DFT results

At the GFN1-xTB (tight binding) level, orthorhombic ordered Si$_{0.5}$Ge$_{0.25}$Sn$_{0.25}$ in Pmm2 (under biaxial strain of +1.5% in the (001) plane) shows a lowest optical-branch frequency at the BZ center (negative for an imaginary mode) of 60.83 cm^-1.
According to EAM (force field), Al2AgCu4 in R3m has a lowest optical-branch frequency at the BZ center (negative for an imaginary mode) of 37.54 cm^-1.